Formula & Case & Theory & Remark & Kinetic energy of the primary knock-on atom at 27.49 fs [eV] & Kinetic energy of the primary knock-on atom at 41.47 fs [eV] & Kinetic energy of the primary knock-on atom at 61.79 fs [eV] & Kinetic energy of the primary knock-on atom at 92.92 fs [eV] & Kinetic energy of the primary knock-on atom at 138.65 fs [eV] & Kinetic energy of the primary knock-on atom at 207.67 fs [eV] \\
\hline
hafnium dioxide & PKA on the O sublattice, baddeleyite-type monoclinic cell, a < b < c, β = 99°, recoil atom bonded to 3 Hf, 192-atom supercell at 0 K, PKA direction [-0.48 0.21 1], 46° off the direction to a bonded neighbour, impact parameter 1.1 Å to the O atom 2.5 Å ahead, single trajectory, PKA energy 88.7 eV & r2SCAN molecular dynamics & the pseudopotentials are a few % off in the closest collision & 2.70 & 12.17 & 5.23 & 0.23 & 1.34 & 0.10 \\